With r²SCAN, we obtain for PuRe2SiC (Cmcm) a ΔH_f of -0.4 eV atom⁻¹.

Calculations on CaAg4F7 (P-1) with r²SCAN yield a ΔH_f of -1.9 eV atom⁻¹.

With r²SCAN, we obtain for GdYBiO2 (I4mm) a ΔH_f of -2.9 eV atom⁻¹.

With r²SCAN, we obtain for La5Cu2Sb (I4/mcm) a ΔH_f of -0.4 eV atom⁻¹.

With r²SCAN, we obtain for La2NiPt4Sb3 (P-4m2) a ΔH_f of -0.9 eV atom⁻¹.

With r2SCAN+rVV10, we obtain for C7H2F5NO (P2_1/c) a ΔH_f of -0.8 eV atom⁻¹.

With r2SCAN+U, we obtain for RbCr(PO4)2 (P-3) a ΔH_f of -2.2 eV atom⁻¹.

Calculations on Ba2SrCaAu (P4/mmm) with r²SCAN yield a ΔH_f of -0.3 eV atom⁻¹.

With r²SCAN, we obtain for Ca2PtGe3 (Fmmm) a ΔH_f of -0.8 eV atom⁻¹.

With r2SCAN+rVV10, we obtain for C8H12MnN10O2 (Cc) a ΔH_f of -0.2 eV atom⁻¹.

With r2SCAN+rVV10, we obtain for Fr2Zn2Se3 (C2/m) a ΔH_f of -1.1 eV atom⁻¹.

Calculations on Zr5Ni2Rh (I4/mcm) with r²SCAN yield a ΔH_f of -0.4 eV atom⁻¹.

With r2SCAN+rVV10, we obtain for C18H16O6 (P-1) a ΔH_f of -0.3 eV atom⁻¹.

Calculations on TlAgHfSe2S (P21/m) with r2SCAN+rVV10 yield a ΔH_f of -1.0 eV atom⁻¹.

With r2SCAN+rVV10, we obtain for In(O2)F4 (C2/m) a ΔH_f of -1.6 eV atom⁻¹.

With r²SCAN, we obtain for Zr5NbMn6 (Immm) a ΔH_f of 0.0 eV atom⁻¹.